Simulation summary

Task: estimate the G0W0 from r²SCAN (with r²SCAN's spin-orbit coupling added) result for Cd₂Ge₂AsP₃ (No. 5).
Answer: theoretical least direct gap by G0W0 with spin-orbit coupling 1.32 eV and theoretical excess of the least direct gap over the band gap by G0W0 with spin-orbit coupling 0.00 eV

Q: What does Meep, on r²SCAN give for Sc₄MgP₄S (No. 139) (gap: HSE06, wavelength: 300, period: 82, width: 25, height: 123)?
A: The wire grid's extinction ratio at 300 nm is 23.4 dB and the wire grid's transmittance at 300 nm is 65 %.